[HSE06 hybrid DFT] zinc-blende indium(III) phosphide in #216, Sb incorporated on the In sublattice, charge +2: direction-independent on-site spring constant k of antimony = 12.5 eV/Å²
[DFT (PBEsol)] zinc-blende AlAs in F-43m, Sb on As's site, neutral: direction-independent on-site spring constant k of antimony = 10.5 eV/Å²